gaseous VI, name: vanadium monoiodide
functional: binary-encounter-Bethe (BEB) theory on Hartree-Fock orbitals with an ωB97M-V threshold
remark: not checked against measurements; its ionization threshold is unsure; Hartree-Fock's electronic state may differ from DFT's
ionization rate constant K<sub>iz</sub> for Maxwellian electrons at T<sub>e</sub> = 2 eV: 1.1e-15 m³/s
ionization rate constant K<sub>iz</sub> for Maxwellian electrons at T<sub>e</sub> = 3 eV: 6.2e-15 m³/s
ionization rate constant K<sub>iz</sub> for Maxwellian electrons at T<sub>e</sub> = 5 eV: 2.8e-14 m³/s
ionization rate constant K<sub>iz</sub> for Maxwellian electrons at T<sub>e</sub> = 10 eV: 1e-13 m³/s

gaseous PtMe(cod), name: (1,5-cyclooctadiene)(methyl)platinum
functional: binary-encounter-Bethe (BEB) theory on Hartree-Fock orbitals with an ωB97M-V threshold
remark: not checked against measurements; Hartree-Fock's electronic state may differ from DFT's
ionization rate constant K<sub>iz</sub> for Maxwellian electrons at T<sub>e</sub> = 2 eV: 1.4e-15 m³/s
ionization rate constant K<sub>iz</sub> for Maxwellian electrons at T<sub>e</sub> = 3 eV: 7.8e-15 m³/s
ionization rate constant K<sub>iz</sub> for Maxwellian electrons at T<sub>e</sub> = 5 eV: 4.2e-14 m³/s
ionization rate constant K<sub>iz</sub> for Maxwellian electrons at T<sub>e</sub> = 10 eV: 2e-13 m³/s